{"compound": "ZrCo6Ge6", "space_group": "P6/mmm", "method": "PW91", "near-Fermi-level density of states (DOS, window half-width ≈ 0.4 eV) [states/eV per atom]": 0.711}
{"compound": "Hf3ScTi4Si8", "space_group": "Pm", "system": "+0.8% biaxial strain in the (001) plane", "method": "DFT (r2SCAN)", "near-Fermi-level density of states (DOS, window half-width ≈ 0.4 eV) [states/eV per atom]": 0.374}
{"compound": "Ni2PAsS2", "space_group": "P21", "system": "+2% biaxial strain in the (001) plane, other dimensions held", "method": "DFT-PBE", "near-Fermi-level density of states (DOS, window half-width ≈ 0.4 eV) [states/eV per atom]": 0.521, "elastic strain energy [meV/atom]": 9.191, "average in-plane stress (σxx + σyy)/2 (tensile > 0) [GPa]": 4.766}
{"compound": "MgMn4S6", "space_group": "R-3", "system": "-3.6% biaxial strain in the (0001) plane", "method": "DFT-PBE", "near-Fermi-level density of states (DOS, window half-width ≈ 0.4 eV) [states/eV per atom]": 0.590, "electron spin polarization in an energy window around EF [%]": 0.22, "maximum site-projected spin moment [Bohr magnetons]": 2.840}
{"compound": "In2GaAlO4", "space_group": "P312", "method": "DFT-PBEsol", "near-Fermi-level density of states (DOS, window half-width ≈ 0.4 eV) [states/eV per atom]": 0.035, "energy relative to the P-3m1 ordering [meV/atom]": -2.991}
{"compound": "Ta2Si4C5Ge", "space_group": "P3m1", "method": "r2SCAN+rVV10", "near-Fermi-level density of states (DOS, window half-width ≈ 0.4 eV) [states/eV per atom]": 0.255}
{"compound": "NbRe3S4Te4", "space_group": "R3m", "method": "DFT (r2SCAN)", "near-Fermi-level density of states (DOS, window half-width ≈ 0.4 eV) [states/eV per atom]": 0.370}
{"compound": "VMo3C2", "space_group": "Pc", "system": "+2% biaxial strain in the (001) plane, other dimensions held", "method": "DFT-PBEsol", "near-Fermi-level density of states (DOS, window half-width ≈ 0.4 eV) [states/eV per atom]": 0.606, "average in-plane stress (σxx + σyy)/2 (tensile > 0) [GPa]": 12.59}
{"compound": "CeNi5", "space_group": "P6/mmm", "system": "at 12 GPa, started as Cccm", "method": "DFT (r2SCAN)", "near-Fermi-level density of states (DOS, window half-width ≈ 0.4 eV) [states/eV per atom]": 0.944, "electron spin polarization in an energy window around EF [%]": -37.66, "maximum site-projected spin moment [Bohr magnetons]": 0.354}
{"compound": "ZrTi3Ge4Si4", "space_group": "C2", "system": "+1% uniaxial strain along [001]", "method": "DFT-PBEsol", "near-Fermi-level density of states (DOS, window half-width ≈ 0.4 eV) [states/eV per atom]": 0.368, "elastic strain energy [meV/atom]": 1.565, "tension-positive uniaxial stress [GPa]": 3.263}
{"compound": "HfCo6Ge6", "space_group": "P6/mmm", "system": "-1.2% biaxial strain in the (0001) plane", "method": "DFT-PBE", "near-Fermi-level density of states (DOS, window half-width ≈ 0.4 eV) [states/eV per atom]": 0.662}
{"compound": "PdO8ICl", "space_group": "R3", "method": "r2SCAN+rVV10", "remark": "doubtful", "near-Fermi-level density of states (DOS, window half-width ≈ 0.4 eV) [states/eV per atom]": 0.490}
{"compound": "Sr2FeO3Cl", "space_group": "P4/nmm", "system": "+3% uniaxial strain along [110]", "method": "DFT-PBEsol", "remark": "doubtful", "near-Fermi-level density of states (DOS, window half-width ≈ 0.4 eV) [states/eV per atom]": 0.264, "electron spin polarization in an energy window around EF [%]": -53.96}
{"compound": "Sr4PdPb", "space_group": "Pmn21", "method": "DFT-PBE", "near-Fermi-level density of states (DOS, window half-width ≈ 0.4 eV) [states/eV per atom]": 0.597}
{"compound": "La2Pd2ZnSn", "space_group": "Pc", "method": "DFT-PBEsol", "near-Fermi-level density of states (DOS, window half-width ≈ 0.4 eV) [states/eV per atom]": 0.698}
{"compound": "T2-Mo5B2Si", "method": "revTPSS", "near-Fermi-level density of states (DOS, window half-width ≈ 0.4 eV) [states/eV per atom]": 0.619}
{"compound": "Ba3SrCo4O12", "space_group": "Pm", "system": "spins alternating (001) planes", "method": "DFT-PBEsol", "near-Fermi-level density of states (DOS, window half-width ≈ 0.4 eV) [states/eV per atom]": 0.444, "maximum site-projected spin moment [Bohr magnetons]": 0.755, "ΔE vs. the FM-initialized calculation [meV per Co atom]": -2.19}
{"compound": "Ta4Nb3C7", "space_group": "R-3m", "system": "+1.5% biaxial strain in the (0001) plane", "method": "DFT-PBE", "near-Fermi-level density of states (DOS, window half-width ≈ 0.4 eV) [states/eV per atom]": 0.336}
{"compound": "MnFeIn4O8", "space_group": "F-43m", "system": "+1% biaxial strain in the (001) plane", "method": "PW91", "remark": "not the ground state; doubtful", "near-Fermi-level density of states (DOS, window half-width ≈ 0.4 eV) [states/eV per atom]": 0.226, "electron spin polarization in an energy window around EF [%]": -90.13}
{"compound": "HfZrMo2N4", "space_group": "Pmm2", "system": "Pmm2 order with 62% unlike pairs", "method": "revPBE", "near-Fermi-level density of states (DOS, window half-width ≈ 0.4 eV) [states/eV per atom]": 0.329}
{"compound": "tungsten disulphide", "space_group": "Pnma", "method": "DFT-PBEsol", "near-Fermi-level density of states (DOS, window half-width ≈ 0.4 eV) [states/eV per atom]": 0.542, "total energy with respect to the P42/mnm structure [meV/atom]": 118.8}
{"compound": "Nb3VO8", "space_group": "P2/m", "system": "-3% biaxial strain in the (001) plane", "method": "DFT-PBE", "near-Fermi-level density of states (DOS, window half-width ≈ 0.4 eV) [states/eV per atom]": 0.445, "electron spin polarization in an energy window around EF [%]": 34.18, "maximum site-projected spin moment [Bohr magnetons]": 1.703, "elastic strain energy [meV/atom]": 16.31, "average in-plane stress (σxx + σyy)/2 (tensile > 0) [GPa]": -7.370}
{"compound": "Na3Fe3GeO8", "space_group": "P2/m", "method": "DFT-PBEsol", "remark": "doubtful", "near-Fermi-level density of states (DOS, window half-width ≈ 0.4 eV) [states/eV per atom]": 0.547, "maximum site-projected spin moment [Bohr magnetons]": 3.670}
{"compound": "MoWAl2N4", "space_group": "P3m1", "system": "+0.75% uniaxial strain along [0001]", "method": "DFT-PBE", "near-Fermi-level density of states (DOS, window half-width ≈ 0.4 eV) [states/eV per atom]": 0.580}
{"compound": "TaNb2TiCo8", "space_group": "P3m1", "method": "DFT-PBE", "near-Fermi-level density of states (DOS, window half-width ≈ 0.4 eV) [states/eV per atom]": 1.480, "electron spin polarization in an energy window around EF [%]": -9.96, "maximum site-projected spin moment [Bohr magnetons]": 0.889}
{"compound": "PbRu3O8", "space_group": "Cmmm", "method": "DFT (LDA)", "near-Fermi-level density of states (DOS, window half-width ≈ 0.4 eV) [states/eV per atom]": 0.566}
{"compound": "tungsten trisulphide", "space_group": "P6/mmm", "method": "DFT (r2SCAN)", "near-Fermi-level density of states (DOS, window half-width ≈ 0.4 eV) [states/eV per atom]": 0.463}
{"compound": "Sn", "space_group": "Immm", "method": "PW91", "near-Fermi-level density of states (DOS, window half-width ≈ 0.4 eV) [states/eV per atom]": 0.560}
{"compound": "MnVO4", "space_group": "P21/c", "system": "+2.4% biaxial strain in the (010) plane, other dimensions held", "method": "DFT (LDA)", "near-Fermi-level density of states (DOS, window half-width ≈ 0.4 eV) [states/eV per atom]": 0.444, "electron spin polarization in an energy window around EF [%]": 21.87, "maximum site-projected spin moment [Bohr magnetons]": 3.024}
{"compound": "Ti4Ta3VC8", "space_group": "C2/m", "method": "DFT (LDA)", "remark": "doubtful: the average over energy may be far from the value at the Fermi level itself, and can even change the other way", "near-Fermi-level density of states (DOS, window half-width ≈ 0.4 eV) [states/eV per atom]": 0.345}
{"compound": "SnSi5C3Ge3", "space_group": "P3m1", "method": "DFT-PBE", "near-Fermi-level density of states (DOS, window half-width ≈ 0.4 eV) [states/eV per atom]": 0.128}
{"compound": "chromium niobate", "space_group": "Cmmm", "system": "no spin", "method": "DFT-PBE", "remark": "doubtful", "near-Fermi-level density of states (DOS, window half-width ≈ 0.4 eV) [states/eV per atom]": 1.043}